Crystal  Symmetry  System  Theory  Remark  Result  measured
HfNb5N6  R32  -  r²SCAN  -  DOS within ~0.4 eV of E_F 0.267 states/eV per atom  -
Al8As7Sb  Pm  -2.4% uniaxial strain along [010]  r²SCAN  -  strain energy E_s 5.123 meV atom⁻¹; applied uniaxial stress (σ > 0 for tension) -2.906 GPa  -
Sn₃STe₂  No. 139  on the lattice of Ge3STe2  GGA-PBE  -  DOS within ~0.2 eV of E_F 0.184 states/eV per atom  -
CHfSiO6  P1  +1% biaxial strain in the (100) plane  GGA-PBEsol  doubtful  hole effective mass (harmonic mean over directions) 2.638 m_e  -
SrPbTi₂O₆  No. 123  -  GGA-PBEsol  -  formation energy -2.81 eV/atom  -
WTiS3Se  P3m1  -  GFN1-xTB (tight binding)  doubtful: it relaxed to a cell whose proportions differ from the given one's by over 8%  average volume per atom 17.1 A^3/atom  -
Ni₉Zn₃O₁₆  No. 5  -  r²SCAN  -  largest local magnetic moment (spin contribution) 1.610 μ_B  -
magnesium carbonate  No. 62  -  GGA-PBE  -  CBM effective mass 1.91 m_e  -
AuCuIn₂Sn₆  No. 5  -  GGA-PBEsol  -  average volume per atom 23.8 A^3/atom  -
h-boron nitride  -  +3% uniaxial strain along [1-100], other dimensions held  rev-vdW-DF2  -  theoretical electronic band gap 3.35 eV  unstrained BN (hexagonal, P63/mmc): band gap 6.4 eV (approximate)
HfTa3Si4  Pmmm  -  r²SCAN  -  theoretical electronic band gap 0.00 eV  -
monoclinic NaOH  P21/m  -2% uniaxial strain along [100]  GGA-PBE  -  strain energy E_s 1.183 meV atom⁻¹; applied uniaxial stress (σ > 0 for tension) -1.522 GPa  -
CoCu  No. 221  -  WC  -  average volume per atom 11.0 A^3/atom  -
PbZnO2  P4/nmm  -  GGA-PBEsol  doubtful: the gap is so narrow that the bands may be inverted  hole effective mass (harmonic mean over directions) 0.803 m_e  -
Co₄InGe₃  No. 146  -  r²SCAN  -  DOS within ~0.2 eV of E_F 0.241 states/eV per atom; spin polarization near the Fermi level 51.24 %; largest local magnetic moment (spin contribution) 0.867 μ_B  -
Sr₂HfTiO₆  No. 25  +3% shear strain between [010] and [100]  GGA-PBEsol  -  strain energy E_s 3.418 meV atom⁻¹; shear stress τ 2.826 GPa  -
MoN  P63/mmc  -  GGA-PBEsol  -  DOS within ~0.2 eV of E_F 0.369 states/eV per atom  -
carbon  No. 166  +1.6% biaxial strain in the (0001) plane, other dimensions held  GFN1-xTB (tight binding)  without LO-TO splitting  highest-frequency Γ mode without LO–TO splitting 1405 1/cm  unstrained C (diamond, Fd-3m): highest zone-centre phonon 1332 cm⁻¹ (single crystal, T2g, Raman)
ordered Sc₀.₅In₀.₅N  No. 12  -  GGA-PBEsol  -  VRH shear modulus G 115.1 GPa; VRH-averaged elastic modulus E 288.4 GPa  -
Mn₃Co₂NiSi₆  No. 65  on the lattice of Mn3Co2NiGe6  GGA-PBEsol  -  net magnetic moment μ 0.38 μ_B/atom  -
NaLiBa₂Pd₂H₆  No. 164  -  PBE+SOC  -  theoretical electronic band gap 1.33 eV  -
K₄NaAgCl₆  No. 65  +1.12% shear strain between [010] and [001]  GGA-PBE  -  CBM effective mass 0.52 m_e  -
YSc₄N₅  No. 139  -  AM05  -  DOS within ~0.2 eV of E_F 0.030 states/eV per atom  -
B₂NP  No. 160  +2% biaxial strain in the (0001) plane  DFT-LDA  -  average volume per atom 8.9 A^3/atom  -